First-principles data

Crystal	Symmetry	System	Functional	Result
trigonal TaTi2Si2C5	P3m1	-	revTPSS	density of states within about 0.2 eV of the Fermi level 0.368 states/eV per atom
monoclinic CdAsI	P2_1/m	on the lattice of CdSbI	r2SCAN+D3(BJ)	density of states within about 0.2 eV of the Fermi level 0.181 states/eV per atom; shear modulus (Hill average) 5.17 GPa; Young's modulus (Hill average) 10.88 GPa; Poisson's ratio (Hill average) 0.052
tetragonal Y2PdAu3Ga4	P-4m2	on the lattice of Y2PdCu3Ga4	AM05	density of states within about 0.2 eV of the Fermi level 0.439 states/eV per atom
monoclinic Y3Sc3C2	C2/m	C2/m order with 61% unlike pairs	HSE	density of states within about 0.2 eV of the Fermi level 0.798 states/eV per atom
orthorhombic SbTe3	Cmcm	-	DFT-LDA	density of states within about 0.2 eV of the Fermi level 0.492 states/eV per atom
Fe4Co2PdNi	P4mm	at 2 GPa	DFT-LDA	density of states within about 0.2 eV of the Fermi level 1.000 states/eV per atom; spin polarisation near the Fermi level -67.20 %; largest spin moment on one atom 2.753 μB
rhombohedral ZnInBiTe	R3m	-	r²SCAN	density of states within about 0.2 eV of the Fermi level 0.027 states/eV per atom
tetragonal YPdSn2	P4/nmm	-	GGA-PBEsol	density of states within about 0.2 eV of the Fermi level 0.525 states/eV per atom